Crystal	Symmetry	Theory	Elastic modulus [GPa]
GdPaO4	P4/mmm	r2SCAN meta-GGA	230
Ni2Pd4Pt3	I4mm, No. 107	r2SCAN meta-GGA	216
Ti2Nb4Cd4Al2C3	P-3m1, No. 164	r2SCAN+rVV10	201
BaCaSiO4	P3, No. 143	r2SCAN meta-GGA	112
Ti24Ta2O53	C2, No. 5	r2SCAN+U	163
Mg6NbSb2N9	C2/m	r2SCAN+rVV10	326
Sc6V24C25	C2/m, No. 12	r2SCAN meta-GGA	393
SrCuO2	Cmcm, No. 63	r2SCAN meta-GGA	125